DFT results

| Crystal | Symmetry | System | Theory | Remark | Result |
|---|---|---|---|---|---|
| vanadium disilicide (VSi₂) | P6₂22, #180 | freestanding 1.9-nm-thick (0001)-oriented thin film, 9-atomic-layer-thick film | DFT (r2SCAN) | magnetic here, unlike the bulk, perhaps spuriously | N(EF) 0.423 states/(eV atom) |
| scandium trialuminide (Al₃Sc) | Pm3̄m, #221 | freestanding 3.07-nm-thick (111)-oriented thin film, 13-atomic-layer slab, ordered O adsorption on the top side at a coverage of 3.5 × 10¹⁴ atoms/cm² | DFT (r2SCAN) | - | DOS at EF per conductor atom 0.314 states/(eV atom) |
| titanium disilicide (TiSi₂) | Cmcm, #63 | freestanding [100]-oriented nanowire, 1.47 nm in diameter,, 42-atom Ti₁₄Si₂₈ repeat unit | DFT (r2SCAN) | magnetic here, unlike the bulk, perhaps spuriously; functionals differ widely on its moments; its moments gain little, and may vanish with more k-points | N(EF) 0.509 states/(eV atom) |
| Pd₂Al₃ | P3̄m1, #164 | freestanding [21̄1̄0]-oriented nanowire, 0.49 nm in diameter,, 5-atom Al₃Pd₂ repeat unit | PBEsol + non-self-consistent spin-orbit coupling on rescaled r²SCAN geometries | partly reconstructed from the ideal cut | N(EF) 0.355 states/(eV atom) |
| ScAl | Pm3̄m, #221 | freestanding 0.48-nm-thick (110)-oriented thin film, 2-atomic-layer-thick film | DFT (r2SCAN) | - | N(EF) 0.797 states/(eV atom) |
| tantalum mononitride (TaN) | Fm3̄m, #225 | freestanding [111]-oriented nanowire, 0.65 nm in diameter,, 24-atom Ta₁₂N₁₂ repeat unit | PBEsol + non-self-consistent spin-orbit coupling on rescaled r²SCAN geometries | partly reconstructed from the ideal cut; functionals differ widely on its moments | N(EF) (with broadening, EF within the gap) 0.0289 states/(eV atom) |
| trimolybdenum silicide (Mo₃Si) | Pm3̄n, #223 | freestanding 0.18-nm-thick (100)-oriented thin film, 1 atomic plane(s), mixed Mo-Si plane exposed top and bottom | DFT (r2SCAN) | partly reconstructed from the ideal cut; magnetic here, unlike the bulk, perhaps spuriously; functionals differ widely on its moments | N(EF) (with broadening, EF within the gap) 0.0296 states/(eV atom) |
| Al3Ir | P63/mmc | free-standing 1.2 nm thick (10-10) film, 10 atomic layers, both faces Al-terminated | PBEsol on rescaled r²SCAN geometries | partly reconstructed from the ideal cut | N(EF) 0.347 states/(eV atom) |
| iridium (Ir) | Fm3̄m, #225 | random distribution of Mg on the Ir sublattice, c = 5.8/100 per lattice site | r²SCAN on PBEsol geometries | - | N(EF) 0.82 states/(eV atom) |
| rhodium metal (Rh) | Fm3̄m, #225 | freestanding 1.21-nm-thick (110)-oriented thin film, 9-atomic-layer slab, ordered F adsorption on the top side at a coverage of 9.8 × 10¹⁴ atoms/cm² | DFT (r2SCAN) | magnetic here, unlike the bulk, perhaps spuriously; functionals differ widely on its moments | DOS at EF per conductor atom 1.22 states/(eV atom) |
| zirconium disilicide (ZrSi₂) | Cmcm, #63 | freestanding 0.48-nm-thick (110)-oriented thin film, 8-layer slab, Si-terminated on both sides, outermost Si–Si interlayer spacing 0.37 Å before relaxation | DFT (r2SCAN) | partly reconstructed from the ideal cut | N(EF) 0.294 states/(eV atom) |
| NiSi | Pnma | randomly placed Al atoms on Si sites, 6.2 per 100 lattice sites, or 12% of the Si sites | DFT (PBEsol) | - | N(EF) 0.24 states/(eV atom) |
| tungsten (W) | Im3̄m, #229 | random distribution of Ti on the W sublattice, c = 6.0/100 per lattice site | DFT (PBEsol) | - | N(EF) 0.39 states/(eV atom) |
| Ru₂Al₃ | I4/mmm, #139 | random distribution of Ru on the Al sublattice, starting from ferromagnetic order, with defects on 10% of aluminum positions, or 6.0 out of 100 sites in the crystal | LDA on PBEsol geometries | - | N(EF) 0.47 states/(eV atom) |
| titanium mononitride (TiN) | Fm3̄m, #225 | random distribution of Ta on the Ti sublattice, concentration 24% on the titanium sublattice, 12.0 per 100 sites overall | r²SCAN on PBEsol geometries | - | N(EF) 0.43 states/(eV atom) |
| Al | Fm-3m | randomly placed Ni atoms on Al sites, 12.0 per 100 lattice sites | DFT (PBEsol) | - | N(EF) 0.40 states/(eV atom) |
| ruthenium aluminide (RuAl) | Pm3̄m, #221 | random distribution of Ru on the Al sublattice, starting from ferromagnetic order, with defects on 24% of aluminum positions, or 11.8 out of 100 sites in the crystal | r²SCAN on PBEsol geometries | this functional tends to overestimate metals' moments | N(EF) 0.52 states/(eV atom) |
| niobium phosphide (NbP) | I4₁md, #109 | freestanding 1.09-nm-thick (112)-oriented thin film, asymmetric slab of 10 atomic layers, ordered O adlayer (3.4 atoms/nm²) on the Nb-terminated top surface | RPBE on rescaled r²SCAN geometries | - | DOS at EF per conductor atom 0.450 states/(eV atom) |
| Cu | Fm-3m | randomly placed Ga atoms on Cu sites, 2.9 per 100 lattice sites | LDA on PBEsol geometries | - | N(EF) 0.29 states/(eV atom) |
| V₃Si in the amorphous state | - | rapid quench from the liquid, moments initialised ferromagnetically | r²SCAN on PBEsol geometries | this functional tends to overestimate metals' moments; a learned potential made the glass | electronic density of states at the Fermi energy 0.79 states/(eV atom); energy above the Pm-3n crystal 0.253 eV/atom |